crystal  space group  theory  elastic stiffness constant C44 [GPa]  polycrystalline Poisson's ratio ν (Hill average)  longitudinal sound velocity v_l (polycrystalline) [km/s]  isotropic aggregate V_S [km/s]  elastic-constant Debye temperature T_D [K]
BaBi  P-6m2  PBEsol  17.10  0.293  2.659  1.439  135.4